HSE06 gives Ni2AgIn2 (P3m1, #156) an elastic constant C33 of 174.8 GPa, an elastic constant C44 of 30.99 GPa, a VRH Poisson's ratio of 0.354, a longitudinal sound velocity vl (polycrystalline) of 4.110 km s⁻¹, a transverse wave speed cT in a polycrystalline solid of 1.955 km s⁻¹ and a θD from the mean sound velocity of 254.3 K.
r2SCAN gives FrK2Ag3Sb2 (R-3m, #166) (cell parameters taken from FrRb2Ag3Sb2) an elastic constant C33 of 26.36 GPa, an elastic constant C44 of 13.22 GPa, a VRH Poisson's ratio of 0.252, a longitudinal sound velocity vl (polycrystalline) of 2.307 km s⁻¹, a transverse wave speed cT in a polycrystalline solid of 1.328 km s⁻¹ and a θD from the mean sound velocity of 133.8 K.
HSE06 gives Sc4ZrAu (P4/mmm, #123) an elastic constant C33 of 113.2 GPa, an elastic constant C44 of 54.08 GPa, a VRH Poisson's ratio of 0.265, a longitudinal sound velocity vl (polycrystalline) of 4.637 km s⁻¹, a transverse wave speed cT in a polycrystalline solid of 2.623 km s⁻¹ and a θD from the mean sound velocity of 303.9 K.
r2SCAN predicts that LaBi (P4/mmm, #123) (cell parameters taken from LaSb) has an elastic constant C33 of 112.7 GPa, an elastic constant C44 of 0.55 GPa and a VRH Poisson's ratio of 0.409.
HSE06 gives Zn2HfSiO6 (R3, #146) (remark: doubtful: two programs disagree under PBEsol) an elastic constant C33 of 296.8 GPa, a VRH Poisson's ratio of 0.287 and a longitudinal sound velocity vl (polycrystalline) of 7.241 km s⁻¹.
r2SCAN predicts that InGa3Al3As7 (R3m, #160) (cell parameters taken from InGa3Al3P7) has an elastic constant C33 of 196.1 GPa, an elastic constant C44 of 37.32 GPa, a VRH Poisson's ratio of 0.327, a longitudinal sound velocity vl (polycrystalline) of 5.715 km s⁻¹, a transverse wave speed cT in a polycrystalline solid of 2.898 km s⁻¹ and a θD from the mean sound velocity of 349.8 K.
BEEF-vdW gives NaHf2N3 (P-3m1, #164) an elastic constant C33 of 215.1 GPa, an elastic constant C44 of 51.90 GPa, a VRH Poisson's ratio of 0.238, a longitudinal sound velocity vl (polycrystalline) of 5.321 km s⁻¹, a transverse wave speed cT in a polycrystalline solid of 3.119 km s⁻¹ and a θD from the mean sound velocity of 440.5 K.
PBEsol gives TiPt2Al5 (I4/mmm, #139) an elastic constant C33 of 240.7 GPa, an elastic constant C44 of 80.56 GPa, a VRH Poisson's ratio of 0.269, a longitudinal sound velocity vl (polycrystalline) of 5.441 km s⁻¹, a transverse wave speed cT in a polycrystalline solid of 3.058 km s⁻¹ and a θD from the mean sound velocity of 410.6 K.
r2SCAN predicts that CdSnN2 (I4_1/amd, #141) has an elastic constant C33 of 193.9 GPa, an elastic constant C44 of 96.62 GPa, a VRH Poisson's ratio of 0.286, a longitudinal sound velocity vl (polycrystalline) of 5.614 km s⁻¹, a transverse wave speed cT in a polycrystalline solid of 3.075 km s⁻¹ and a θD from the mean sound velocity of 434.2 K.
PBEsol gives SrAuO2 (P4/mmm) an elastic constant C33 of 131.5 GPa, an elastic constant C44 of 25.78 GPa, a VRH Poisson's ratio of 0.315, a longitudinal sound velocity vl (polycrystalline) of 4.452 km s⁻¹, a transverse wave speed cT in a polycrystalline solid of 2.314 km s⁻¹ and a θD from the mean sound velocity of 313.7 K.
PBEsol gives K2CeF6 (P-62m) an elastic constant C33 of 119.4 GPa, an elastic constant C44 of 15.07 GPa, a VRH Poisson's ratio of 0.311, a longitudinal sound velocity vl (polycrystalline) of 4.293 km s⁻¹, a transverse wave speed cT in a polycrystalline solid of 2.250 km s⁻¹ and a θD from the mean sound velocity of 303.2 K.
r2SCAN gives Ni2Cu7 (P-31m, #162) an elastic constant C33 of 316.3 GPa, an elastic constant C44 of 55.11 GPa, a VRH Poisson's ratio of 0.335, a longitudinal sound velocity vl (polycrystalline) of 5.356 km s⁻¹, a transverse wave speed cT in a polycrystalline solid of 2.666 km s⁻¹ and a θD from the mean sound velocity of 398.6 K.
PBEsol gives NiCu4Ag4 (I4/mmm, #139) an elastic constant C33 of 170.9 GPa, an elastic constant C44 of 77.41 GPa, a VRH Poisson's ratio of 0.362, a longitudinal sound velocity vl (polycrystalline) of 4.526 km s⁻¹, a transverse wave speed cT in a polycrystalline solid of 2.107 km s⁻¹ and a θD from the mean sound velocity of 295.7 K.
r2SCAN predicts that LaLuP2 (P4/mmm) has an elastic constant C33 of 187.8 GPa, an elastic constant C44 of 44.95 GPa, a VRH Poisson's ratio of 0.221, a longitudinal sound velocity vl (polycrystalline) of 4.984 km s⁻¹, a transverse wave speed cT in a polycrystalline solid of 2.984 km s⁻¹ and a θD from the mean sound velocity of 337.5 K.
PBEsol predicts that Pd5Cu3 (I4mm) has an elastic constant C33 of 224.4 GPa, an elastic constant C44 of 94.33 GPa, a VRH Poisson's ratio of 0.356 and a longitudinal sound velocity vl (polycrystalline) of 4.931 km s⁻¹.
HSE06 gives Sc3TiSn2N2 (P3m1, #156) an elastic constant C33 of 267.1 GPa, an elastic constant C44 of 84.58 GPa, a VRH Poisson's ratio of 0.219, a longitudinal sound velocity vl (polycrystalline) of 6.554 km s⁻¹, a transverse wave speed cT in a polycrystalline solid of 3.933 km s⁻¹ and a θD from the mean sound velocity of 513.3 K.
HSE06 gives MgTaPt6 (P4/mmm) an elastic constant C33 of 320.4 GPa, an elastic constant C44 of 138.7 GPa, a VRH Poisson's ratio of 0.313, a longitudinal sound velocity vl (polycrystalline) of 4.472 km s⁻¹, a transverse wave speed cT in a polycrystalline solid of 2.332 km s⁻¹ and a θD from the mean sound velocity of 313.1 K.
r2SCAN predicts that Zr5Si2C3 (R-3m) has an elastic constant C33 of 298.9 GPa, an elastic constant C44 of 127.6 GPa, a VRH Poisson's ratio of 0.227, a longitudinal sound velocity vl (polycrystalline) of 7.375 km s⁻¹, a transverse wave speed cT in a polycrystalline solid of 4.381 km s⁻¹ and a θD from the mean sound velocity of 577.7 K.
r2SCAN gives SnS3 (P4/nmm) an elastic constant C33 of 30.31 GPa, an elastic constant C44 of 2.44 GPa and a VRH Poisson's ratio of 0.321.
rVV10 gives BaBi4O6Br2 (I4/mmm, #139) an elastic constant C33 of 41.93 GPa, an elastic constant C44 of 18.97 GPa and a VRH Poisson's ratio of 0.270.
HSE06 gives Hf4Si2CP (P-3m1, #164) an elastic constant C33 of 247.7 GPa, an elastic constant C44 of 131.3 GPa, a VRH Poisson's ratio of 0.307, a longitudinal sound velocity vl (polycrystalline) of 4.975 km s⁻¹, a transverse wave speed cT in a polycrystalline solid of 2.625 km s⁻¹ and a θD from the mean sound velocity of 341.0 K.
PBEsol predicts that BaGe2 (P6/mmm, #191) has an elastic constant C33 of 69.49 GPa, an elastic constant C44 of 34.36 GPa and a VRH Poisson's ratio of 0.348.
HSE06 gives Ir3Zn4 (R-3m, #166) an elastic constant C33 of 254.5 GPa, an elastic constant C44 of 33.54 GPa, a VRH Poisson's ratio of 0.369, a longitudinal sound velocity vl (polycrystalline) of 4.219 km s⁻¹, a transverse wave speed cT in a polycrystalline solid of 1.922 km s⁻¹ and a θD from the mean sound velocity of 261.9 K.
AM05 predicts that LiSr2AgP2 (P-6m2) (on the lattice of LiBa2AgP2) has an elastic constant C33 of 56.50 GPa, an elastic constant C44 of 21.74 GPa, a VRH Poisson's ratio of 0.173, a longitudinal sound velocity vl (polycrystalline) of 4.192 km s⁻¹, a transverse wave speed cT in a polycrystalline solid of 2.636 km s⁻¹ and a θD from the mean sound velocity of 295.4 K.
HSE06 gives Y4PdAu2Zn (R-3m, #166) an elastic constant C33 of 134.6 GPa, an elastic constant C44 of 35.07 GPa, a VRH Poisson's ratio of 0.313, a longitudinal sound velocity vl (polycrystalline) of 3.926 km s⁻¹, a transverse wave speed cT in a polycrystalline solid of 2.050 km s⁻¹ and a θD from the mean sound velocity of 240.8 K.
r2SCAN+D3(BJ) gives 1T-HfS2 (P-3m1) an elastic constant C33 of 37.91 GPa, an elastic constant C44 of 10.23 GPa and a VRH Poisson's ratio of 0.216.
HSE06 predicts that SrTlO6I (P312, #149) has an elastic constant C33 of 88.38 GPa, an elastic constant C44 of 33.87 GPa, a VRH Poisson's ratio of 0.311, a longitudinal sound velocity vl (polycrystalline) of 4.638 km s⁻¹, a transverse wave speed cT in a polycrystalline solid of 2.430 km s⁻¹ and a θD from the mean sound velocity of 326.1 K.
PBEsol gives Ti7Ni6 (R-3m, #166) an elastic constant C33 of 248.8 GPa, an elastic constant C44 of 56.34 GPa, a VRH Poisson's ratio of 0.303, a longitudinal sound velocity vl (polycrystalline) of 6.385 km s⁻¹, a transverse wave speed cT in a polycrystalline solid of 3.393 km s⁻¹ and a θD from the mean sound velocity of 477.7 K.
PBEsol gives ScPt6Cd (P4/mmm) an elastic constant C33 of 307.0 GPa, an elastic constant C44 of 109.4 GPa, a VRH Poisson's ratio of 0.327, a longitudinal sound velocity vl (polycrystalline) of 4.400 km s⁻¹, a transverse wave speed cT in a polycrystalline solid of 2.232 km s⁻¹ and a θD from the mean sound velocity of 298.3 K.
HSE06 gives YAgSi (P6_3/mmc, #194) an elastic constant C33 of 112.8 GPa, an elastic constant C44 of 54.33 GPa, a VRH Poisson's ratio of 0.253, a longitudinal sound velocity vl (polycrystalline) of 5.171 km s⁻¹, a transverse wave speed cT in a polycrystalline solid of 2.972 km s⁻¹ and a θD from the mean sound velocity of 357.9 K.
vdW-DF-cx predicts that LaAu3Al2 (P6/mmm) has an elastic constant C33 of 189.0 GPa, an elastic constant C44 of 49.82 GPa, a VRH Poisson's ratio of 0.326, a longitudinal sound velocity vl (polycrystalline) of 3.951 km s⁻¹, a transverse wave speed cT in a polycrystalline solid of 2.007 km s⁻¹ and a θD from the mean sound velocity of 246.5 K.
HSE06 gives Y2RePt3Si4 (P-4m2) an elastic constant C33 of 258.6 GPa, an elastic constant C44 of 68.32 GPa, a VRH Poisson's ratio of 0.316, a longitudinal sound velocity vl (polycrystalline) of 5.151 km s⁻¹, a transverse wave speed cT in a polycrystalline solid of 2.672 km s⁻¹ and a θD from the mean sound velocity of 346.4 K.